Calculated properties

Formula; Space group; System; Method; Remark; Net magnetic moment [μB per atom]
Co2Ni2GeSi3; Fmm2; (110) surface, 8.8 Å film; HISS; -; 0.28
Fe4Pd4Ni5(100) slab; I4/m; film 9.4 angstroms in thickness; PBEsol; -; 1.30
Fe5Al4Si(101) slab; P4/mmm; film 5.5 angstroms in thickness; LDA+SOC; -; 0.62
SrVO3(010) slab; P21/m; film 7.9 angstroms in thickness; r2SCAN+D3(BJ)-ATM; -; 0.20
CoPt; -; (001) film, about 7 Å thick, with Ni for the outermost Pt; r²SCAN; -; 1.33
Co5Pt2; C2/m; -; PBEsol; -; 1.33
Mo2Ru3Ni(11-20) slab; P-6m2; film 5.4 angstroms in thickness; LDA; -; 0.00
WNi2(10-10) slab; P6/mmm; film 3.5 angstroms in thickness; AM05; -; 0.41
RaMnSbF; P4/nmm; -; PBEsol; not the ground state; 0.95
TlCoCl3; P63/mmc; -; PBEsol+SOC; -; 0.60
CoGaGe; P4/nmm; -; LDA; -; 0.00
Gd3YCu2O8; Amm2; -; HSE06; doubtful; 1.50
Na2BaFeV2O8; P-3m1; -; PBEsol; -; 0.29
Co2NiPt7Cu6; P1; -; PBEsol; -; 0.32
NbCo2Ga(110) slab; Fm-3m; film 4.2 angstroms in thickness; HSE06; -; 0.49
ScHfRuCo(110) slab; P4mm; film 4.5 angstroms in thickness; PBEsol; -; 0.00
Cr3W3Pt2; R32; -; LDA; -; 0.22
NiWO4(110) slab; P2/c; film 3.5 angstroms in thickness; PBEsol; not the ground state; 0.33
WCo4Rh4; Cm; -; LDA; -; 0.63
PrTeCl; P4/nmm; -; MS0; -; 0.67
IrCo3Ni2(11-20) slab; P3m1; film 7.7 angstroms in thickness; HISS; doubtful: the run may have ended in a false, metastable or unconverged electronic or spin state; 1.37
TaMnPt2; I4/mmm; -; BEEF-vdW; -; 0.69
FePtPdNi; I-4m2; -; BEEF-vdW; -; 1.07
Pt2NiZn(100) slab; I4/mmm; film 7.8 angstroms in thickness; AM05; -; 0.22